DFT results

Q: What does rVV10 give for SnSTe (space group R-3m)?
A: The energy of formation is -0.21 eV/atom.

Q: What does PBEsol give for Cu2RhSc3Ge3 (space group Amm2)?
A: The density of states within about 0.2 eV of the Fermi level is 0.539 states/eV per atom.

Q: What does MACE-MPA-0 (machine-learned potential) give for TaTlCsCl6 (space group P3m1) (biaxially strained by +1.5% in the (0001) plane) (remark: doubtful: it relaxed to a cell whose proportions differ from the given one's by over 8%)?
A: The energy relative to the unstrained cell is 1.549 meV/atom and the mean in-plane stress, positive in tension is 0.462 GPa.

Q: What does r2SCAN give for BiCu3Se4 (space group P-43m) (at the lattice parameters of Cu3BiS4)?
A: The density of states within about 0.2 eV of the Fermi level is 0.363 states/eV per atom.

Q: What does MACE-MPA-0 (machine-learned potential) give for Mn3B (space group Pnma)?
A: The bulk modulus is 207 GPa.

Task: estimate the r2SCAN result for ordered Zn0.5Cd0.5S2 (space group P21/c).
Answer: energy of formation -0.50 eV/atom

Q: What does EAM (force field) give for Ni3Pd3PtFe (space group Pmm2)?
A: The bulk modulus is 170 GPa.

Q: What does r2SCAN give for AgTePSe (space group R3m)?
A: The density is 5.192 g/cm³, the mean distance to the nearest neighbour is 2.536 Å, the lattice constant a is 4.494 Å, the lattice constant c is 18.95 Å and the mean distance from the Ag site to its 4 nearest neighbours is 2.702 Å.